DFT results

formula  symmetry  theory  calculated minimum vertical gap between the valence and conduction bands [eV]
monoclinic Rb2Mg2S3  C2/m, No. 12  HSE06  3.44
trigonal Sr10O(PO4)6  P3, No. 143  HSE06  4.26